Q: What does LAK on r2SCAN geometries give for an In atom (with a share of the trapped electrons; neighbours O at 2.09, 2.18, 2.28 and 2.44 Å; nearest metal Zn at 2.54 Å; 4.86 Å from the defect) at an O vacancy holding one H (charge -1; as H on metal; the missing O was bonded to 1 Ga and 3 Zn; nearest metals Zn at 1.8 Å, Zn at 1.9 Å, Zn at 2.0 Å, Ga at 3.0 Å and In at 3.3 Å) in amorphous InGaZnO4 (remark: such values missed their lab check, which had only other elements; a learned potential made the glass; it may ionize in a larger cell; metals trap two of the electrons, and in HSE06 such forms are almost never as stable as charge +1)?
A: The ¹¹⁵In quadrupolar coupling constant C_Q is -304 MHz and the quadrupolar asymmetry is 0.78.

Q: What does r2SCAN give for an In atom (bonded to 5 O; 3.87 Å from the defect) at an O vacancy (charge 0; the missing O was bonded to 3 In and 1 Zn; nearest metals In at 1.9 Å, In at 2.0 Å, In at 2.4 Å, Zn at 2.7 Å and Ga at 3.6 Å) in amorphous In-Ga-Zn-O (In:Ga:Zn = 4:1:1) (remark: such values missed their lab check, which had only other elements; a learned potential made the glass; it may ionize in a larger cell)?
A: The ¹¹⁵In quadrupolar coupling constant C_Q is -128 MHz and the quadrupolar asymmetry is 0.55.

Q: What does LAK on r2SCAN geometries give for an In atom (with a share of the trapped electrons; neighbours O at 2.11, 2.20, 2.32 and 2.56 Å; nearest metal In at 2.90 Å; 4.99 Å from the defect) at an O vacancy holding one H (charge -1; as H on metal; the missing O was bonded to 3 In and 1 Zn; nearest metals Zn at 1.9 Å, In at 2.2 Å, In at 2.2 Å, In at 2.8 Å and Zn at 3.5 Å) in amorphous In-Ga-Zn-O (In:Ga:Zn = 2:1:1) (remark: such values missed their lab check, which had only other elements; a learned potential made the glass; it may ionize in a larger cell; metals trap two of the electrons, and in HSE06 such forms are almost never as stable as charge +1)?
A: The ¹¹⁵In quadrupolar coupling constant C_Q is -346 MHz and the quadrupolar asymmetry is 0.51.

Q: What does HSE06 on r2SCAN geometries give for an In atom (bonded to 6 O at 2.08 to 2.37 Å) in In₂O₃ in the amorphous state (pristine structure from quench run 1) (remark: such values missed their lab check, which had only other elements; a learned potential made the glass)?
A: The ¹¹⁵In quadrupolar coupling constant C_Q is -203 MHz.

Task: estimate the HSE06 on r2SCAN geometries result for an In atom (bonded to 5 O; 3.39 Å from the defect) at interstitial H (charge +1; as a hydroxyl; nearest metals In at 2.5 Å, In at 2.7 Å, Ga at 2.7 Å, In at 2.8 Å and In at 2.9 Å) in amorphous In-Ga-Zn-O (In:Ga:Zn = 10:1:1) (remark: such values missed their lab check, which had only other elements; a learned potential made the glass; includes a lasting rearrangement of the glass).
Answer: ¹¹⁵In quadrupolar coupling constant C_Q 198 MHz

Q: What does LAK on r2SCAN geometries give for an In atom (with a share of the trapped electrons; neighbours O at 2.21, 2.27, 2.36 and 2.41 Å; nearest metal Zn at 2.82 Å; 1.48 Å from the defect) at an O vacancy (charge 0; the missing O was bonded to 1 In and 3 Zn; nearest metals In at 1.5 Å, Zn at 1.7 Å, Zn at 2.4 Å, Zn at 2.4 Å and In at 3.4 Å) in a-In-Zn-O (cation ratio In:Zn = 1:1) (remark: such values missed their lab check, which had only other elements; a learned potential made the glass)?
A: The ¹¹⁵In quadrupolar coupling constant C_Q is -217 MHz and the quadrupolar asymmetry is 0.34.

Task: estimate the LAK on r2SCAN geometries result for an In atom (neighbours O at 2.08, 2.11, 2.19, 2.23, 2.46 and 2.48 Å; nearest metal Ga at 3.17 Å; 2.74 Å from the defect) at interstitial H (charge +1; as a hydroxyl; nearest metals In at 2.7 Å, In at 2.8 Å, In at 2.8 Å, In at 3.0 Å and In at 3.0 Å) in a-In-Ga-O (cation ratio In:Ga = 3:1) (remark: such values missed their lab check, which had only other elements; a learned potential made the glass; includes a lasting rearrangement of the glass).
Answer: ¹¹⁵In quadrupolar coupling constant C_Q 268 MHz and quadrupolar asymmetry 0.68

Task: estimate the LAK on r2SCAN geometries result for an In atom (bonded to 6 O; 3.70 Å from the defect) at an O vacancy (charge +2; the missing O was bonded to 2 In and 2 Zn; nearest metals Zn at 1.9 Å, In at 2.2 Å, In at 2.3 Å, Zn at 2.6 Å and Ga at 3.2 Å) in amorphous In-Ga-Zn-O (In:Ga:Zn = 5:1:6) (remark: such values missed their lab check, which had only other elements; a learned potential made the glass).
Answer: ¹¹⁵In quadrupolar coupling constant C_Q -134 MHz